[RPBE] CaRhSb (space group Pnma), compare: mixture: volume in RPBE = 22.73 Å³ per atom, formation energy in RPBE = -0.773 eV per atom
[RPBE] Zr2AlC MAX phase (space group P63/mmc), compare: mixture: volume in RPBE = 17.72 Å³ per atom, formation energy in RPBE = -0.659 eV per atom